Computed values

CNH2/CoAl(110) with mixed Al/Co termination / optB88-vdW//rev-vdW-DF2 (remark: the same calculation in rev-vdW-DF2 missed its lab check) / formation energy (against CH4(g), NH3(g) and H2(g)): 0.67 eV
P42/nmc tetragonal ZrO2 containing 3.12% yttrium and 3.12% tantalum on the metal sites, zero external stress, random alloy modelled by one Zr30YTaO64 SQS / LDA (remark: not checked against measurements) / mean optical permittivity: 5.58
the gas-phase dissociative electron attachment e⁻ + SiFCl2 → SiCl2 + F⁻ / B2GP-PLYP-D3(BJ)//ωB97X-D3(BJ) (remark: not checked against measurements) / thermochemical threshold energy at 0 K: 1.29 eV
2H-tungsten(IV) selenide, Ta interstitial, best-case growth conditions for incorporation, μ_Ta = -0.97 eV with the elemental standard state as zero / r2SCAN+rVV10 with HSE06 band edges (remark: a lower state may be missing; not checked against measurements) / formation energy with Fermi level in mid gap: 5.87 eV
the gas-phase reaction SiHMe(OEt)2 + H2O → SiHMe(OH)(OEt) + EtOH / transition-state theory on PBE0-D3(BJ) (remark: not checked against measurements; the barrier from the reactants' complex may be much higher) / log10 of the rate per molecule in s⁻¹ under 100 Pa of the co-reactant (200 °C): -8.0 / log10 of the rate per molecule in s⁻¹ under 100 Pa of the co-reactant (300 °C): -6.4 / log10 of the rate per molecule in s⁻¹ under 100 Pa of the co-reactant (400 °C): -5.2
beta-Ga2O3 (space group C2/m), C on O's site, charge +1, spin 1/2, on the O site with 3 Ga at a mean 1.87 Å, about Cs symmetry, nucleus: O with 4 Ga at 1.91 to 2.07 Å, 2.73 Å from the atom with the most spin, mean of 2 alike / HSE06 (remark: this charge is never the stable one) / isotropic ¹⁷O hyperfine coupling a: -8.61 MHz / axial ¹⁷O hyperfine coupling b (A∥ = a + 2b): -4.84 MHz / quadrupole coupling eQVzz/h of ¹⁷O: -1.78 MHz / field-gradient asymmetry η: 0.30 / net spin on the atom (in its Voronoi cell): 0.027 electrons / net s spin on the atom (in its PAW sphere): 0.001 electrons
Y_Hf in the TiN(001)/m-HfO2(010)/TiN(001) stack, 2.8 Å from the outer electrode plane, interface 1, nearest neighbours 7 O, 9.4×10¹³ per cm² / PBEsol (remark: one site in one model) / number of Bader electrons that the electrode gains from the defect: -0.36 / Bader charge of the Y atom: 2.17 e
substrate-free film of 6 cation layers cut parallel to (0001) from a wurtzite-type AlN crystal (P63mc), 2×2 lateral cell of 33 Å², positive face decorated with NH2⁻ and negative face with H⁺, 2 per face per cell / r2SCAN+rVV10 (remark: not checked against measurements) / mean cation Bader charge in cation layer 1 (counted from the polarization's positive face): 2.41 e / mean cation Bader charge in cation layer 2 (counted from the polarization's positive face): 2.42 e / mean cation Bader charge in cation layer 3 (counted from the polarization's positive face): 2.42 e / mean cation Bader charge in cation layer 4 (counted from the polarization's positive face): 2.42 e / mean cation Bader charge in cation layer 5 (counted from the polarization's positive face): 2.42 e / mean cation Bader charge in cation layer 6 (counted from the polarization's positive face): 2.42 e
Co vacancy on Si-terminated fluorite CoSi2(111), unreconstructed, termination with the lowest surface energy / r2SCAN (remark: not checked against measurements; the vibrations may not be converged with the k-points; the saddle point is unconfirmed; the vibrations' electronic state is unsure; this ideal face wouldn't be stable in equilibrium) / Vineyard attempt frequency: 4.8 THz
the gas-phase dissociative electron attachment e⁻ + C2F3 → CF2⁻ + CF, parent molecule: trifluorovinyl radical / ωB97M-V//ωB97X-D3(BJ) (remark: not checked against measurements) / thermochemical threshold energy at 0 K: 2.52 eV
gas-phase reaction BH2(nPr) → BH3 + propene / ωB97M(2)//ωB97M-V (remark: the same calculation in ωB97M-V missed its lab check; the saddle lies below the separated products) / activation enthalpy at 298 K (one step): 80.1 kJ/mol
NiO(OH)⁺ → O⁺ + Ni(OH) in the gas phase / ωB97M-V//ωB97X-D3(BJ) (remark: not checked against measurements; a ground state's spin is unsure) / dissociation energy at 0 K: 6.82 eV
O-covered TiN(111) (1 ML O in the sites the next N layer would occupy), 1/3 of the O carrying H, reaction O-H* + MoCl5 → O-MoCl4* + HCl at a full inhibitor layer of trimethoxy(propyl)silane (bound by Si(nPr)(OMe)3 + H* → SiC5H13O2* + CH4O; 1.8 per nm²), slab cell with a surface area of 1.62 nm² / optB88-vdW//r2SCAN+rVV10 (remark: not checked against measurements; from a constrained structure, not a true saddle) / transition-state energy (relative to the separated reactants): -0.88 eV / shift of the transition-state energy by the inhibitor (inhibited less uninhibited surface, each at its best site): 0.16 eV
adsorbate-free Mo(110) surface, ordered monolayer of the carboxylic acid C13H10O2 (R-COOH → RCOO* + ½ H2, R = biphenyl-4-yl), coverage 4.09 molecules nm⁻², 2 per surface cell / rev-vdW-DF2 (remark: not checked against measurements) / work function of the uncoated surface: 4.84 eV
rutile germanium(IV) oxide (space group P42/mnm), Ge vacancy, charge 0, spin 1, about Cs symmetry, nucleus: O with 1 O at 1.23 Å, part of the defect and with the most spin / r2SCAN on HSE06 geometries (remark: a lower, rearranged state exists; the state is in doubt; the ground state is unsure; in a test radical the isotropic part was over 25% off the all-electron value) / isotropic ¹⁷O hyperfine coupling a: -79.6 MHz / axial ¹⁷O hyperfine coupling b (A∥ = a + 2b): 55.4 MHz
monoclinic zirconium(IV) oxide, Zr-site Mo, total magnetic moment 1 μB for q = +1 and 2 μB for q = 0 / HSE06 (remark: the host also self-traps holes; from an extrapolated curve; such barriers missed their lab check, and real ones can be far lower) / classical capture barrier from the configuration-coordinate curves (hole capture at charge 0): 0.95 eV
rhodium aluminide (space group Pm-3m), free-standing 1.8 nm thick (111) film, 21 atomic planes, both outermost planes Al, [10-1] transport at 300 K / RPBE on rescaled r2SCAN geometries (remark: not checked against measurements) / ballistic conductance per width: 10.5 G₀/nm / ballistic conductance per cross-sectional area: 0.444 ×10¹⁵ S/m² / ratio to the bulk's ballistic conductance per area: 1.06 / ratio to the bulk's conductivity (at the same constant relaxation time): 0.776
entrance-channel complex of the gas-phase WF6 + Si(NH2)3 → WF5 + SiF(NH2)3 reaction, doublet; second reactant: a molecular model of a K centre, which is a threefold Si with an unpaired electron; surface modeled: silicon nitride / r2SCAN-D4//ωB97X-D3(BJ) (remark: not checked against measurements; strong spin-orbit coupling is left out) / enthalpy at 298 K relative to the separated reactants: -19.8 kJ/mol
H–Si(100)(2×1) with one Si–H bond per dimer atom, loss peak (mostly the Si-H stretch of SiH bonded to three Si) in the infrared difference spectrum (after less before, reacting groups only, field normal to the surface, 20 cm-1 line width) of the step Si-H* + AlMe3 → Si-AlMe2* + CH4, A_cell = 1.2 nm² / r2SCAN+rVV10 (remark: the product may have lower forms) / harmonic wavenumber: 2156 cm-1
layered hexagonal (held flat) AlN with Zn on 8.33% of the cation sites and Hf on 8.33% of the cation sites, stress-free, one quasi-random Al40Zn4Hf4N48 cell / r2SCAN+rVV10 / mean Bader charge of Al: 2.52 e / mean Bader charge of Zn: 1.15 e / mean Bader charge of Hf: 2.35 e / mean Bader charge of N: -2.39 e
gas-phase F⁺ formation via e⁻ + BiF → Bi + F⁺ + 2e⁻ / PBE0-D3(BJ)//ωB97X-D3(BJ) (remark: not checked against measurements) / thermochemical threshold energy at 0 K: 21.29 eV
single Rh adatom on uncoated GaN(10-10) / PBEsol (remark: the same calculation in r2SCAN+rVV10 missed its lab check on barriers) / hopping diffusion barrier in the easiest direction: 0.370 eV / hopping diffusion barrier in the second easiest direction: 1.172 eV
clean Si0.75Ge0.25(001)-2×1, band of the bend of SiH bonded to Ge and two Si (2 modes per cell) at the reacting site after the step GeH4(g) → GeH3* + H* (at the two atoms of one dimer (bare Si and bare Si)), 2.4 nm² cell / r2SCAN+rVV10 (remark: not checked against measurements; this method's intensities are noisy on Si and Ge, and weak ones by twofold or more; the product may have lower forms) / infrared intensity (per cell, field normal to the surface): 0.4 km/mol
gaseous ZnMe(OPh)⁺, doublet, cation of: methyl(phenoxo)zinc / ωB97X-D3(BJ) / zero-point energy: 3.554 eV
α-cristobalite SiO2(101) slab bearing 4.9 single silanols (≡Si-OH) per square nanometer of surface, band of the rock of CH2 bonded to C and Si (mixed with the antisymmetric Si-O stretch of O bonded to C and Si; the higher in wavenumber of 2 such; one mode per cell) at the reacting site after the step O-H* + Si(nPr)(OMe)3 → O-Si(nPr)(OMe)2* + MeOH, A_cell = 1.6 nm² / r2SCAN+rVV10 (remark: such values missed their lab check in r2SCAN+rVV10; the product may have lower forms) / harmonic wavenumber: 824 cm-1
non-crystalline Al2O3 with 7.2 surface OH groups per square nanometer, reaction [C2H5O]* + Mo(cht)(CO)3 → [C2H5O]Mo(cht)(CO)2* + CO (Mo(cht)(CO)3 = tricarbonyl(cycloheptatriene)molybdenum) at a full inhibitor layer of ethanol (bound by EtOH + OH* → C2H5O* + H2O; 5.4 per nm²), less one molecule per cell,, slab cell with a surface area of 1.11 nm² / optB88-vdW//r2SCAN+rVV10 (remark: not checked against measurements; a spectator ligand has slipped on or left its metal; from a constrained structure, not a true saddle; one patch of a glass that a learned potential made; the slab has a lower form) / transition-state energy (relative to the separated reactants): 0.25 eV / activation barrier (from the adsorbed state): 1.42 eV
C solute at the Σ13 (510)/[001] symmetrical tilt grain boundary of fcc Cu, lowest-energy interstitial site, one solute atom per 0.98 nm² / r2SCAN (remark: this method missed its lab check) / segregation energy from an interstitial site in bulk Cu (negative if bound): -1.01 eV
monoclinic hafnium(IV) oxide (space group P21/c), Hf-site Ir / HSE06 / distance from the Ir atom to its nearest neighbour, O (charge +3): 1.84 Å / displacement of the Ir atom from the lattice site (charge +3): 0.04 Å / distance from the Ir atom to its nearest neighbour, O (charge +2): 1.85 Å / displacement of the Ir atom from the lattice site (charge +2): 0.25 Å / distance from the Ir atom to its nearest neighbour, O (charge +1): 1.95 Å / displacement of the Ir atom from the lattice site (charge +1): 0.07 Å
amorphous GaZnO_x (Ga/Zn = 1/1), H atom (neighbours Ga at 1.57 Å (which has 3 O), Ga at 2.18 Å (4 O); nearest O at 2.40 and 2.69 Å) at interstitial H (charge -1; as H on metal; nearest metals Ga at 1.6 Å, Ga at 2.2 Å, Ga at 3.0 Å, Zn at 3.1 Å and Zn at 3.3 Å) / LAK on r2SCAN geometries (remark: such values missed their lab check, which had only other elements; a learned potential made the glass; usually not the lowest form at this charge) / quadrupole coupling C_Q of ²H: 0.083 MHz / field-gradient asymmetry η: 0.09
4H-SiC (space group P63mc), C on Si's site next to Sc on Si's site, 4H polytype, charge 0, Cs symmetry, local vibrational mode: the 4th highest of 4, mostly of atoms other than the defect's C, in a phonon gap / r2SCAN (remark: its lab check passed, but had no case like this) / harmonic wavenumber: 659 cm-1 / harmonic wavenumber (¹³C in place of ¹²C at the defect's C): 657 cm-1 / harmonic wavenumber (¹³C in place of ¹²C at a C 1.42 Å from the defect's C): 647 cm-1
amorphous Ga-Zn oxide (Ga:Zn = 2:1), O atom (bonded to 2 Ga and 1 Zn; 2.42 Å from the defect) at an O vacancy holding one H (charge -1; as H on metal; the missing O was bonded to 2 Ga and 1 Zn; nearest metals Ga at 1.4 Å, Zn at 1.5 Å, Ga at 2.1 Å, Zn at 3.1 Å and Ga at 3.3 Å) / LAK on r2SCAN geometries (remark: such values missed their lab check; a learned potential made the glass; metals trap two of the electrons, and in HSE06 such forms are almost never as stable as charge +1) / quadrupole coupling C_Q of ¹⁷O: 4.72 MHz
uncharged aqueous species [WO2(C6H5O)(OH)(H2O)2], octahedral, singlet, ligand bound by 1 phenolic O; ligand, in any protonation state: phenolate / B3LYP-D4/C-PCM with 12 explicit outer waters / mean bond length from W to the ligand's phenolic O: 1.956 Å / mean bond length from W to oxo: 1.752 Å / mean bond length from W to hydroxide: 1.930 Å / mean bond length from W to water: 2.251 Å / number of hydrogen bonds donated to the outer waters: 5 / number of hydrogen bonds accepted from the outer waters: 4